Calculated properties

Compound  Symmetry  System  Theory  Mean atomic volume [Å³/atom]
SnSi₆C  Pm, no. 6  -2.25% equibiaxial strain in (100)  GFN1-xTB (tight binding)  18.9